Within collision-limit rate theory on r²SCAN-D4//ωB97X-D3(BJ), the homogeneous gas reaction in which WH(O)2Cl and BH3 swap ligands to yield WH2(O)2 and BH2Cl (remark: not checked against measurements; no saddle was found, and the real rate may be far lower; the pair may be trapped as a complex) is found to have a log10 rate constant (upper bound, cm3 molecule-1 s-1, 100 °C, high-P limit) of -17.1, a log10 rate constant (upper bound, cm3 molecule-1 s-1, 200 °C, high-P limit) of -15.3, a log10 rate constant (upper bound, cm3 molecule-1 s-1, 300 °C, high-P limit) of -14.2 and a log10 rate constant (upper bound, cm3 molecule-1 s-1, 400 °C, high-P limit) of -13.4.